First-principles data

Sr2CuO3 [Immm], -1.2% biaxial strain in the (001) plane; r²SCAN; N(E) within ~0.2 eV of EF 0.117 states/eV per atom; E_strained − E_unstrained 2.619 meV per atom; mean biaxial stress (tension positive) -2.479 GPa